First-principles data

compound & space group & case & experiment & functional & remark & result \\
\hline
cubic ZnSe & - & Au dopant on a Zn site (AuZn), total magnetization (μB): 1 for q = 0, 0 for q = -1 & ZnSe (F-43m): defect level above the valence band 550 meV, or 0.55 eV (for Au, acceptor), defect level above the valence band 550 meV (for Au, acceptor, approximate value, photoluminescence) & DD-r2SCAN & - & transition level above valence band (0/-1) 0.87 eV; transition level below conduction band (0/-1) 1.94 eV \\
rock-salt PbSe & Fm$\bar{3}$m & As in an interstitial position (As$_\text{i}$) & - & DFT-HSE06 & a lower state may be missing; spin-orbit coupling matters here, and is left out; a charge may not be stable; this method missed its lab check & transition level above valence band (+3/+1) 0.20 eV; transition level below conduction band (+3/+1) 0.52 eV \\